Calculated properties

Q: What does HSE06 (partly with r2SCAN force constants) + T-matrix and Boltzmann transport give for substitutional hydrogen on the carbon site (H_C) in 3C-carborundum [F-43m, No. 216] (q = +1, H relaxed off-site to a vacancy–interstitial-like geometry, no electron–phonon scattering, defect density 1e20 cm⁻³) (remark: the same calculation in r2SCAN missed its lab check on dopants that give free carriers; the defect's scattering is probably a little low; from a small supercell, whose images affect the defect strongly)?
A: The mean phonon relaxation rate due to defect scattering at 2 THz is 1.7 ns⁻¹, the mean phonon relaxation rate due to defect scattering at 3 THz is 16 ns⁻¹, the mean phonon relaxation rate due to defect scattering at 4 THz is 140 ns⁻¹, the mean phonon relaxation rate due to defect scattering at 6 THz is 150 ns⁻¹, the mean phonon relaxation rate due to defect scattering at 8 THz is 140 ns⁻¹ and the mean phonon relaxation rate due to defect scattering at 12 THz is 100 ns⁻¹.

Task: estimate the r2SCAN + T-matrix and Boltzmann transport result for Ta on Ga's site in β-Ga2O3 [C2/m] (octahedral Ga site, charge +2, no free-carrier scattering, 1e20 defects/cm³) (remark: this method missed its lab check on dopants that give free carriers; the defect's scattering is probably a little low).
Answer: mean phonon relaxation rate due to defect scattering at 1.5 THz 6.8 ns⁻¹, mean phonon relaxation rate due to defect scattering at 2 THz 65 ns⁻¹, mean phonon relaxation rate due to defect scattering at 3 THz 160 ns⁻¹, mean phonon relaxation rate due to defect scattering at 4 THz 96 ns⁻¹ and mean phonon relaxation rate due to defect scattering at 6 THz 85 ns⁻¹

Task: estimate the r2SCAN + T-matrix and Boltzmann transport result for substitutional titanium (Ti_Si) in elemental silicon (Si) (1 × 10²⁰ neutral defects per cubic centimeter) (remark: this method missed its lab check).
Answer: mean phonon relaxation rate due to defect scattering at 1 THz 0.34 ns⁻¹, mean phonon relaxation rate due to defect scattering at 1.5 THz 2.0 ns⁻¹, mean phonon relaxation rate due to defect scattering at 2 THz 9.1 ns⁻¹, mean phonon relaxation rate due to defect scattering at 3 THz 310 ns⁻¹, mean phonon relaxation rate due to defect scattering at 4 THz 210 ns⁻¹ and mean phonon relaxation rate due to defect scattering at 6 THz 120 ns⁻¹

Q: What does PBEsol (partly with r2SCAN force constants) + T-matrix and Boltzmann transport give for the nitrogen interstitial (N_i) in diamond (carbon) (1 × 10²⁰ cm⁻³ neutral defects, each with 1 unpaired spin) (remark: the same calculation in r2SCAN missed its lab check; leaves out scattering by the defect's spin or reorientation; from a small supercell, whose images affect the defect strongly)?
A: The mean phonon relaxation rate due to defect scattering at 4 THz is 0.27 ns⁻¹, the mean phonon relaxation rate due to defect scattering at 6 THz is 1.7 ns⁻¹, the mean phonon relaxation rate due to defect scattering at 8 THz is 8.1 ns⁻¹, the mean phonon relaxation rate due to defect scattering at 12 THz is 87 ns⁻¹, the mean phonon relaxation rate due to defect scattering at 16 THz is 130 ns⁻¹ and the mean phonon relaxation rate due to defect scattering at 24 THz is 86 ns⁻¹.

Q: What does r2SCAN + T-matrix and Boltzmann transport give for Ca on In's site in ZnInGaO4 [R3m] (ordered model, charge -1, no free-carrier scattering, 1e20 defects/cm³) (remark: this method missed its lab check on dopants that give free carriers; the defect's scattering is probably a little low; the real, disordered material conducts heat much less well)?
A: The mean phonon relaxation rate due to defect scattering at 0.5 THz is 0.011 ns⁻¹, the mean phonon relaxation rate due to defect scattering at 1 THz is 0.16 ns⁻¹, the mean phonon relaxation rate due to defect scattering at 1.5 THz is 0.74 ns⁻¹, the mean phonon relaxation rate due to defect scattering at 2 THz is 2.0 ns⁻¹, the mean phonon relaxation rate due to defect scattering at 3 THz is 32 ns⁻¹ and the mean phonon relaxation rate due to defect scattering at 4 THz is 22 ns⁻¹.

Q: What does HSE06 (partly with r2SCAN force constants) + T-matrix and Boltzmann transport give for Ta on Zn's site in wurtzite ZnO [P63mc] (charge +3, no free-carrier scattering, 1e20 defects/cm³) (remark: the same calculation in r2SCAN missed its lab check on dopants that give free carriers; the defect's scattering is probably a little low)?
A: The mean phonon relaxation rate due to defect scattering at 1.5 THz is 96 ns⁻¹, the mean phonon relaxation rate due to defect scattering at 2 THz is 60 ns⁻¹, the mean phonon relaxation rate due to defect scattering at 3 THz is 130 ns⁻¹ and the mean phonon relaxation rate due to defect scattering at 4 THz is 120 ns⁻¹.